Simulation summary

- cubic yttria, iron-on-yttrium substitution (Fe_{Y}), charge +2, spin 3/2, on the Y site with 6 O at a mean 2.28 Å, about S6 symmetry, nucleus: Fe with 6 O at 1.94 Å, part of the defect and with the most spin: PBEsol on HSE06 geometries spin-up minus spin-down electron count in the atom's Voronoi cell 2.524 electrons
- In-Zn-O in the amorphous phase (In:Zn at. ratio 1:2), O atom (bonded to 1 In and 3 Zn at 1.99 to 2.30 Å), quenched, defect-free, sample ID 6: r2SCAN meta-GGA (remark: such values missed their lab check; a learned potential made the glass) C_Q (e²qQ/h) of ¹⁷O -2.15 MHz, EFG asymmetry parameter η 0.18
- Ru_3/CH3–Si(111) (one CH3 on each top-layer Si atom), most stable structure located, not reacted with the substrate: DFT (PBEsol) (remark: the same calculation in r2SCAN+rVV10 missed its lab check; may include a change of the surface itself; an atom lies within the surface; the lowest form lies wholly beneath the top layer; the flat form isn't level) formation energy per atom relative to the bulk metal 0.77 eV, Eb = (E_slab + n E_atom − E_cluster/slab)/n 6.99 eV
- unsupported 8-cation-layer (011) slab cleaved from ferroelectric o-HfO2 (Pca21), c as the polar axis, uptake of 3 NH3 per surface in a 37 Å² cell: r2SCAN+rVV10 (remark: not checked against measurements; includes the effect of the field from its faces' net charge; the bare film is only metastable; it may have no barrier to the lower form; only metastable) total-energy change on adsorption per NH3 added to the pristine slab (negative if stabilizing) -1.200 eV
- β-Si3N4(0001) surface bearing 6.0 NH2 and 6.0 NH per nm², with 4.0 HF per nm² adsorbed, removal of one surface atom as SiF4(g), cell area 1.50 nm²: r2SCAN+rVV10 (remark: not checked against measurements; an upper bound) removal energy of the most easily removed site found, with surface species providing any ligands 5.58 eV
- gaseous Cr(CO)4(SMe2), name: tetracarbonyl(dimethyl sulfide)chromium: ωB97X-D3(BJ) largest C–Cr–S bond angle 166 degrees
- a Si vacancy near the interface of SiO2 on 4H-SiC(1-100), 0.2 Å into the 4H-SiC from interface 2, at a site bonded to 3 C + 1 O: TASK (remark: one site in one model; the defect moves or rebonds away from this site; the same calculation in HSE06 missed its lab check) thermodynamic charge-state transition energy (+2/+1) measured from the valence band top of 4H-SiC 0.84 eV, thermodynamic charge-state transition energy (+1/0) measured from the valence band top of 4H-SiC 1.39 eV, thermodynamic charge-state transition energy (0/-2) measured from the valence band top of 4H-SiC 1.39 eV
- 4H-silicon carbide, beryllium-on-silicon substitution next to a scandium-on-silicon substitution (Be_{Si}–Sc_{Si}), 4H polytype, charge -2, spin 1/2, on the hexagonal site of Si and the quasi-cubic site of Si, about Cs symmetry, nucleus: C with 3 Si at 1.87 to 1.88 Å, 1 Be at 1.92 Å and 1 Sc at 2.79 Å, 3.2 Å from the atom with the most spin: DD-PBE0 on HSE06 geometries isotropic ¹³C hyperfine coupling constant 5.02 MHz, anisotropic ¹³C HFC A_aniso (A∥ = A_iso + 2A_aniso) 2.75 MHz, spin-up minus spin-down electron count in the atom's Voronoi cell 0.026 electrons
- uncovered (111) face of iridium, surface Ir atom (bonded to 9 Ir, and to C of the adsorbate; level with the adsorbate-free surface's top heavy atom) beside intact adsorbed (1,3-cyclohexadiene)(methylcyclopentadienyl)iridium, coverage 0.98 × 10¹⁴ cm⁻²: RPBE ΔSCF on r2SCAN+rVV10 geometries (remark: its lab check passed, but had no case like this; partly dissociated, with a bond stretched by over 18%) Ir 4f7/2 binding energy (referenced to the Fermi level, calibrated to one measured line) 60.52 eV, binding energy offset of the iridium 4f7/2 photoemission peak from the substrate's own peak -0.29 eV
- cubic aluminum antimonide (AlSb) (space group F-43m), substitutional Te on the Sb site at the Al-core 30° Shockley partial, Burgers vector 1/6⟨112⟩, line along ⟨110⟩, glide plane (111), core structure: glide set, with its core atoms paired along the line, one defect per 17.5 Å of line: HSE06 on r2SCAN geometries (remark: not checked against measurements) equilibrium charge state q at the dislocation core for EF = E_VBM + Eg/2 1 e, most stable charge state in the bulk with the Fermi level at mid-gap 1 e
- β-phase Ga2O3 (010) facet with a hydroxyl layer of 5.8 terminally bound and 5.8 bridge-bonded OH per nm², O atom (in CH4GaO; bonded to H and Ga, and to Ga of the surface; accepting an H bond from O) of the adsorbed product of the step O-GaMe2* + H2O → O-GaMe(OH)* + CH4 (earlier: GaMe3 binds at O-H and loses Me as CH4), coverage 0.73 × 10¹⁴ cm⁻²: r2SCAN ΔSCF on r2SCAN+rVV10 geometries (remark: not checked against measurements; the product may have lower forms) O 1s BE shift from O with 2 bonded H neighbors in H2O vapor -2.61 eV, initial-state contribution to the oxygen 1s chemical shift from oxygen with 2 bonded hydrogen neighbours in H2O vapour 0.50 eV, final-state contribution to the O 1s core-level shift relative to O bonded to 2 H in gas-phase H2O -3.11 eV
- (0001) LaF3, ligand transfer F* + AlCl2(CH3) → Cl* + AlFCl(CH3), which hands Cl to a top La atom (originally bonded to 9 F), cell area 1.33 nm²: RPBE//r2SCAN+rVV10 (remark: r2SCAN+rVV10 missed its lab check on barriers; a higher saddle may lie on the way; a lower path may exist; other bonds change too) intrinsic activation energy (relative to the adsorbed reactant) 1.00 eV, saddle-point energy relative to the separated reactants 0.03 eV, transition-state energy relative to the adsorbed products 1.52 eV, Ea,overall (largest rise from any state to a later one, incl. desorption) 1.37 eV